Computed values

compound  case  functional  remark  mean bond length ⟨r⟩ of the stretching bonds [Å]
hydroxylated α-cristobalite SiO2(101) (single silanols, 4.9 OH/nm²)  band of the C-H stretch of CH bonded to two C and Hf (5 modes per cell) at the reacting site after the step O-Hf(C5H5)(NMe2)2* → O-HfH(C5H5)(NMe2)* + MeN=CH2 (earlier: HfCp(NMe2)3 binds at O-H and loses NMe2 as HNMe2), A_cell = 1.6 nm²  rev-vdW-DF2  the product may have lower forms  1.089